First-principles data

MgZnO2 (Pmc21) with Hf on 6.25% of the Mg sites (1.3×10²¹ cm⁻³), ordered alloy, periodic array of neutral dopants, at the undoped r2SCAN lattice, no spin-orbit coupling by DFT-r2SCAN (remark: not checked against measurements) => avg. energy of the Hf d level in the CB (vs. VBM) 5.85 eV, E_bottom(Hf d level in CB) − EV 5.48 eV, upper edge of the hafnium d resonance in the conduction band with respect to the valence-band maximum 7.13 eV, filling factor of the Hf d level inside the conduction band (CB) 0.0 %, Hf character of the Hf d level in the conduction band 49 %